Simulation summary

[HSE06@PBE] SbCl3 [R-3], at 1 GPa: calculated VBM–CBM gap = 4.28 eV
[r2SCAN+rVV10] Co2NiPt [Cmmm]: net spin moment = 1.24 Bohr magnetons per atom
[PBE0@PBE] HfSiO4 [F-43m], on the lattice of GeSiO4: calculated E_g (direct) = 7.355 eV
[SevenNet-l3i5+D3(BJ) (machine-learned potential)] GaIn3Se2Te2 [P3m1], +1.6% uniaxial deformation along [11-20]: volume = 31.5 Å³/atom